Computed values

Compound	Space group	Case	Theory	Result
La2Bi3Te3I9	Cm	-	r²SCAN	mass density 5.39 g cm⁻³; signed distance to the hull of all other phases (positive above) 21 meV per atom; energy of cohesion 2.97 eV per atom
ordered NaBeAs0.5P0.5	P4mm	-	r²SCAN	net magnetization 0.00 μB per atom
scandium tantalum nitride (Sc3Ta2N6)	C2/m	-	GGA-PBEsol	mean atomic volume 11.4 Å³/atom
Hf5Te4	I4/m	-	r2SCAN+rVV10	width of the photon-energy range with indefinite permittivity 0.00 eV; chroma C* 7; L* 72; redness (a*) 2; b* 7; minimum ħω_p over polarizations 2.72 eV
Pt-Au-In-Sn compound PtAuInSn	P3m1	-	GGA-PBEsol	ρ(300 K) 10.2 μΩ cm
NH3OF4	R3	-	r2SCAN+D4	calculated bandgap 3.78 eV
sodium palladium fluoride (Na2PdF4)	P4/mmm	-	a learned potential, on a structure that the potential relaxed and DFT didn't	equilibrium volume V_0 from ML force field relaxation only (no DFT relaxation) 13.80 Å³/atom; MLFF formation energy E_form of the MLFF-optimised structure without DFT re-optimisation -2.217 eV per atom; machine-learned force field energy above the hull of competing phases (MLFF-optimised geometry, not optimised by DFT) 96 meV per atom
rhombohedral LaAlO3	-	temperature: 300	GGA-PBEsol	relative contribution of four-phonon processes to the scattering of heat-carrying modes at 300 K, from the Boltzmann transport equation with the PBEsol functional 13 %; phonon mean free path at 50% cumulative lattice thermal conductivity at 300 K (BTE, PBEsol) 3.3 nm